DFT results

MgZn7Pd2O10 (space group P-4m2) / r²SCAN / formation energy -1.52 eV atom⁻¹
TiWO4 (space group P21/c) / r2SCAN+rVV10 / bulk elastic modulus 212 GPa
La2MgS3 (space group P-3m1) / r2SCAN+rVV10 / reflectance difference between polarizations at 555 nm 53 points
CuCdGe3As5 (space group P1), temperature: 300 / r2SCAN+rVV10 (remark: without scattering by electrons) / maximum directional lattice thermal conductivity at 300 K from the Boltzmann transport equation with r2SCAN 8.27 W/(m K) / isotopically pure average lattice thermal conductivity at 300 K (r2SCAN, BTE) 8.06 W/(m K) / r2SCAN-BTE κ_l ∥ a at 300 K 8.12 W/(m K) / lattice thermal cond. κ_latt ∥ b (T = 300 K, r2SCAN, Boltzmann eq.) 7.92 W/(m K) / κ_L along c at 300 K (r2SCAN-BTE) 7.93 W/(m K)